{"compound": "Ac2Lu2Te5S", "space_group": "Cm", "system": "-2.4% (010) biaxial strain, out-of-plane dimension fixed", "method": "PET-MAD-S 1.6 (machine-learned potential)", "energy relative to the unstrained cell [meV/atom]": 14.50, "mean in-plane stress, positive in tension [GPa]": -3.082}
{"compound": "MgZn4SeTe4", "space_group": "Imm2", "system": "under uniaxial strain of +1.2% in the [001] direction", "method": "PBEsol", "energy relative to the unstrained cell [meV/atom]": 0.487, "uniaxial stress, positive in tension [GPa]": 0.476}
{"compound": "L10 AuCu", "system": "under uniaxial strain of -0.8% in the [001] direction", "method": "HSE06", "remark": "doubtful: the k-mesh, or the interpolation on it, may be too coarse", "energy relative to the unstrained cell [meV/atom]": 0.478, "uniaxial stress, positive in tension [GPa]": -0.847}
{"compound": "ZnTiN2", "space_group": "I-42d", "system": "under biaxial strain of +4.5% in the (001) plane", "method": "r2SCAN", "energy relative to the unstrained cell [meV/atom]": 23.58, "mean in-plane stress, positive in tension [GPa]": 6.736}